First-principles data

At the DFT (r2SCAN) level, amorphous H35N30Si20B15 at 1.552 g/cm³ (remark: a learned potential made the glass) shows a static dielectric constant of 4.06.
According to DFT (r2SCAN), a-Si₀.₇₉B₀.₂₁O₀.₅₂N₀.₉₂ (remark: a learned potential made the glass) has a static dielectric constant of 6.66.
According to DFT (r2SCAN), amorphous Y₂O₃/Al₂O₃-doped SiO₂ (10.5 mol% Y₂O₃ and 5.8 mol% Al₂O₃) (remark: a learned potential made the glass) has a static dielectric constant of 6.37.
At the DFT (r2SCAN) level, a-SiO₂-CaO-B₂O₃-Al₂O₃ (25.4 mol% CaO, 8.1 mol% B₂O₃ and 7.5 mol% Al₂O₃, balance SiO₂) (remark: a learned potential made the glass) shows a static dielectric constant of 6.48.
At the DFT (r2SCAN) level, a-Si₀.₇₈Al₀.₂₂O₀.₇₆N₀.₇₆ (remark: a learned potential made the glass) shows a static dielectric constant of 7.61.
At the DFT (r2SCAN) level, a-Al₂O₃-SiO₂-Y₂O₃ (37.8 mol% Al₂O₃ and 19.7 mol% Y₂O₃, balance SiO₂) (remark: a learned potential made the glass) shows a static dielectric constant of 9.22.
At the DFT (r2SCAN) level, a-Te₄₀Ge₃₂As₁₆Se₁₂ (remark: a learned potential made the glass) shows a static dielectric constant of 19.0.
At the DFT (r2SCAN) level, amorphous Si54K30Na16 oxide (remark: a learned potential made the glass) shows a static dielectric constant of 6.46.
According to DFT (r2SCAN), a-Hf₀.₇₅Lu₀.₁₆Al₀.₀₉O₀.₇₅N₀.₇₅ (remark: a learned potential made the glass) has a static dielectric constant of 24.0.
According to DFT (r2SCAN), amorphous B₂O₃-doped SiO₂ (3.1 mol% B₂O₃) (remark: a learned potential made the glass) has a static dielectric constant of 3.73.
According to DFT (r2SCAN), a-HfO₂-TiO₂-La₂O₃ (25.6 mol% TiO₂ and 11.1 mol% La₂O₃, balance HfO₂) (remark: a learned potential made the glass) has a static dielectric constant of 22.6.
At the DFT (r2SCAN) level, amorphous B₂O₃-doped SiO₂ (14.3 mol% B₂O₃) (remark: a learned potential made the glass) shows a static dielectric constant of 3.63.
At the DFT (r2SCAN) level, a-In₂O₃-GeO₂-HfO₂-SnO₂ (29.8 mol% GeO₂, 19.9 mol% HfO₂ and 8.5 mol% SnO₂, balance In₂O₃) (remark: a learned potential made the glass) shows a static dielectric constant of 15.0.
At the DFT (r2SCAN) level, a-B₂O₃-SiO₂ (46.2 mol% SiO₂, balance B₂O₃) (remark: a learned potential made the glass) shows a static dielectric constant of 3.44.
At the DFT (r2SCAN) level, a-Se₆₆As₂₀Ge₁₄ (remark: a learned potential made the glass) shows a static dielectric constant of 9.06.
At the DFT (r2SCAN) level, a-Se₅₆Sb₂₁Ge₁₃Ag₁₀ (remark: a learned potential made the glass) shows a static dielectric constant of 18.6.
At the DFT (r2SCAN) level, a-Se₆₀Ga₂₅Ge₁₅ (remark: a learned potential made the glass) shows a static dielectric constant of 11.7.
At the DFT (r2SCAN) level, a-S₄₇Te₂₀Sb₁₉Ge₁₄ (remark: a learned potential made the glass) shows a static dielectric constant of 16.2.
At the DFT (r2SCAN) level, a-Si₀.₆₄Al₀.₁₈Y₀.₁₈O₁.₄₆N₀.₂₄ (remark: a learned potential made the glass) shows a static dielectric constant of 8.19.
At the DFT (r2SCAN) level, a-La₂O₃-ZrO₂-Sc₂O₃ (36.8 mol% La₂O₃ and 10.3 mol% Sc₂O₃, balance ZrO₂) (remark: a learned potential made the glass) shows a static dielectric constant of 24.7.
At the DFT (r2SCAN) level, a-Se₆₀Sb₂₈Ge₁₂ (remark: a learned potential made the glass) shows a static dielectric constant of 20.0.
According to DFT (r2SCAN), a-SiO₂-B₂O₃-Li₂O (24.1 mol% B₂O₃ and 17.7 mol% Li₂O, balance SiO₂) (remark: a learned potential made the glass) has a static dielectric constant of 4.79.
At the DFT (r2SCAN) level, a-SiO₂-La₂O₃-TiO₂ (20.4 mol% TiO₂ and 19.8 mol% La₂O₃, balance SiO₂) (remark: a learned potential made the glass) shows a static dielectric constant of 13.2.
According to DFT (r2SCAN), a-HfO₂-Lu₂O₃ (28.2 mol% Lu₂O₃, balance HfO₂) (remark: a learned potential made the glass) has a static dielectric constant of 17.5.